Computed values

ordered MgTe0.25Se0.75 (Pm-3m) by rSCAN (remark: doubtful: it includes the strain energy of another functional's geometry) → enthalpy of mixing ΔH_mix from the Fm-3m end members MgSe and MgTe 46.85 meV atom⁻¹
ordered MgTe0.75Se0.25 (Pm-3m) by PET-MAD-S 1.6 (machine-learned potential) (remark: doubtful: the cell and its end members may not have kept one structure) → enthalpy of mixing ΔH_mix from the Fm-3m end members MgSe and MgTe 42.03 meV atom⁻¹